Computed values

the niobium vanadium silicide NbV$_{2}$Si (Ama2) was studied in HISS+SOC, where its density of states N(E) averaged over approximately E$_{F}$ ± 0.2 eV equals 0.601 states/eV per atom.